{"formula": "oxygen interstitial near the heterointerface of an amorphous Al2O3 film on amorphous SiO2", "case": "0.7 Å into the amorphous SiO2 from interface 2, bonded to 1 Al + 1 Si at charge +1, bonded to 1 Al + 1 Si at charge -2", "xc": "HSE06", "remark": "one site in one model; shallow levels aren't counted; the defect moves or rebonds away from this site; its depth differs with its charge", "lowest-formation-energy charge state with the Fermi level at the valence band edge of amorphous Al2O3 [e]": 1, "equilibrium defect charge in the n-type limit, E_F = E_C of amorphous Al2O3 [e]": -2}
{"formula": "an extra C atom in amorphous TaC", "case": "in one cell, at the most stable site, with nearby atoms Ta 2.12, Ta 2.16, Ta 2.27, Ta 2.29, Ta 2.34 Å away", "xc": "r2SCAN", "remark": "a learned potential made the glass", "partial charge on carbon from Bader analysis [e]": -1.74, "approximate partial volume of C [Å^3]": 2.0, "greatest distance moved by a host atom (one of the tantalum atoms) [Å]": 0.20}
{"formula": "initially bare rutile GeO2(110), after replacing 5.6 O per nm² by S", "case": "1.07 nm² cell", "xc": "r2SCAN+rVV10", "remark": "a rebuilt layer, which a real surface needn't reach; sensitive to the slab's thickness", "initial-state mean Bader charge of the surface germanium atoms that go on to bond 1 added S [e]": 2.54, "mean Bader charge of surface Ge bonded to 1 added S, after modification [e]": 2.32, "mean Ge–O back-bond length before modification, for back bonds that stay intact, surface Ge bonded to 1 of the added S [Å]": 1.893, "mean bond distance from surface Ge carrying 1 added S to its back-bonded O neighbors, intact bonds, after modification [Å]": 1.889}
{"formula": "hafnon (hafnium silicate)", "case": "nearest-neighbor V_O–F_O pair, charge 0, spin 1/2, about Cs symmetry, nucleus: Hf with 1 F at 2.06 Å and 7 O at 2.07 to 2.29 Å, 4.36 Å from the atom with the most spin", "xc": "r2SCAN on HSE06 geometries", "remark": "hardly checked against measurements for such a metal; this charge is never the stable one; the orbital term is left out, and may be large; the isotropic part lacks core polarization", "¹⁷⁷Hf isotropic hyperfine parameter a_iso [MHz]": 17.4, "axial part (A∥ − A_iso)/2 of the ¹⁷⁷Hf hyperfine tensor [MHz]": 1.04}
{"formula": "reaction 2 Ni(dmap)2(g) + 4 SiHCl3(g) → Ni2Si(s) + 4 CH3N(CH3)CH2C(CH3)O(g) + 3 SiCl4(g) + 4 H2(g)", "case": "dmap: 1-dimethylamino-2-propoxide", "xc": "ωB97M(2) with measured sublimation enthalpies and rev-vdW-DF2's formation energy of the solid", "remark": "the same calculation in ωB97M-V missed its lab check", "ΔH_298K for the reaction [eV]": 1.61}
{"formula": "ZnTe (F-43m) with Cl on 6.25% of the Te sites (1.1×10²¹ cm⁻³)", "case": "periodic array of neutral dopants, at the undoped r2SCAN+rVV10 lattice, no spin-orbit coupling", "xc": "HSE06 on r2SCAN geometries", "remark": "not checked against measurements", "Fermi level position above the conduction band edge of the undoped host in the rigid-band approximation (RBA) at the same electron count [eV]": 0.731, "Fermi-level DOS of the undoped crystal in the rigid-band approximation (RBA) at the same electron density n [per eV per cm³]": 7.1e+21}
{"formula": "polar orthorhombic ZrO2 (space group Pca2_1) with 12.5% of the cations replaced by Sc and 6.25% by Mo", "case": "stress-free, one quasi-random Zr26Sc4Mo2O64 cell, uniform polarization reversal with the polar and spacer layers swapping roles", "xc": "r2SCAN+rVV10", "mean anion–cation relative displacement [Å]": 0.517, "average effective charge carried by an anion during switching [e]": -1.96}
{"formula": "monoclinic HfO2", "sg": "P21/c", "case": "W on Hf's site next to a vacancy of O, charge 0, spin 1, on the O site with 4 Hf at a mean 2.20 Å, about C1 symmetry, nucleus: Hf with 6 O at 2.01 to 2.27 Å, 3.32 Å from the atom with the most spin", "xc": "r2SCAN on HSE06 geometries", "integrated spin magnetization in the atom's Voronoi volume [electrons]": -0.018}
{"formula": "bare (110)-oriented RuO2 surface", "case": "ordered monolayer of the thiol C8H18S (R-SH → RS* + H*, R = octyl, H* on a surface anion), 2.55 molecules per nm², 1 per cell", "xc": "rev-vdW-DF2", "remark": "not checked against measurements; r2SCAN+rVV10's magnetism here may be an artefact; without spin, though the layer may be magnetic", "ΔE_rxn per molecule (vs uncoated surface + gas, negative if favourable) [eV]": -2.91, "grafting energy per unit area from the vapour onto the ungrafted surface (negative = favourable) [eV/nm²]": -7.4}
{"formula": "gaseous GeHFCl", "case": "name: chlorofluorogermyl radical", "xc": "G0W0@ωB97X-D3(BJ)//ωB97X-D3(BJ)", "remark": "not checked against measurements", "ionization energy of occupied level 1, counted from the highest, degenerate levels grouped [eV]": 9.9, "ionization energy of occupied level 2, counted from the highest, degenerate levels grouped [eV]": 12.3, "ionization energy of occupied level 3, counted from the highest, degenerate levels grouped [eV]": 12.7, "ionization energy of occupied level 4, counted from the highest, degenerate levels grouped [eV]": 13.2, "ionization energy of occupied level 5, counted from the highest, degenerate levels grouped [eV]": 13.7, "ionization energy of occupied level 6, counted from the highest, degenerate levels grouped [eV]": 14.9}
{"formula": "diamond cubic silicon", "sg": "Fd-3m, #227", "case": "nearest-neighbor Cl_i–Se_Si pair, charge 0, spin 1/2, about Cs symmetry, nucleus: Si with 4 Si at 2.35 to 2.36 Å, 4.65 Å from the atom with the most spin, mean of 2 alike", "xc": "r2SCAN on HSE06 geometries", "remark": "probably depends on the cell's size; sensitive to the k-mesh; the isotropic part lacks core polarization", "²⁹Si isotropic hf coupling (A_xx + A_yy + A_zz)/3 [MHz]": -21.4, "anisotropic part b of the silicon-29 hyperfine interaction (where A∥ = a + 2b) [MHz]": -0.23}
{"formula": "amorphous InGaZnO4 quenched at 3 K/ps", "case": "Zn atom (bonded to 4 O; to 5 O without the defect; 2.20 Å from the defect) at an O vacancy holding two H (charge +2; as one H on metal and a hydroxyl; the missing O was bonded to 2 In and 2 Zn; nearest metals In at 2.1 Å, In at 2.1 Å, Zn at 2.2 Å, Zn at 2.5 Å and Ga at 3.4 Å)", "xc": "r2SCAN", "remark": "such values missed their lab check; a learned potential made the glass", "⁶⁷Zn quadrupolar coupling constant C_Q [MHz]": 29.1, "EFG tensor asymmetry": 0.50}
{"formula": "Pd monomer at an A step (square microfacet) on Au(111)", "xc": "transition-state theory on RPBE with r2SCAN+rVV10's prefactor", "remark": "the same calculation in r2SCAN+rVV10 missed its lab check on barriers; the prefactor is assumed, and may be tenfold off; only a scale, as the barrier is under 3 kT", "interlayer mass-transport rate per path, exchange mechanism, downward, at 400 °C [s⁻¹]": 1.3e+11}
{"formula": "gaseous Cu(acac)(SMe2)", "case": "name: (acetylacetonato)(dimethyl sulfide)copper", "xc": "binary-encounter-Bethe (BEB) theory on Hartree-Fock orbitals with an ωB97M-V threshold", "remark": "not checked against measurements; its ionization threshold is unsure", "electron-impact TICS at 8 eV [Å²]": 0.0659, "electron-impact TICS at 10 eV [Å²]": 0.605}
{"formula": "gaseous Ni(CO)3(PF3)", "case": "name: tricarbonyl(trifluorophosphine)nickel", "xc": "G0W0@ωB97X-D3(BJ)//ωB97X-D3(BJ)", "remark": "not checked against measurements", "ionization energy of occupied level 7, counted from the highest, degenerate levels grouped [eV]": 16.7, "ionization energy of occupied level 8, counted from the highest, degenerate levels grouped [eV]": 17.4, "ionization energy of occupied level 9, counted from the highest, degenerate levels grouped [eV]": 18.6, "ionization energy of occupied level 10, counted from the highest, degenerate levels grouped [eV]": 19.3, "ionization energy of occupied level 11, counted from the highest, degenerate levels grouped [eV]": 19.4, "ionization energy of occupied level 12, counted from the highest, degenerate levels grouped [eV]": 19.6}
{"formula": "vanadium disilicide (VSi2)", "sg": "P6222, #180", "case": "free-standing 1.17 nm diameter [2-1-10] nanowire, 39 atoms per repeat, as V13Si26, 300 K, current along the wire", "xc": "r2SCAN", "remark": "not checked against measurements; partly reconstructed from the ideal cut; magnetic here, unlike the bulk, perhaps spuriously", "conductance in the ballistic limit (Fermi energy shifted by -0.2 eV) [G₀]": 4.30, "conductance in the ballistic limit (Fermi energy shifted by -0.1 eV) [G₀]": 4.11, "conductance in the ballistic limit (Fermi energy shifted by +0.1 eV) [G₀]": 3.17, "conductance in the ballistic limit (Fermi energy shifted by +0.2 eV) [G₀]": 3.30}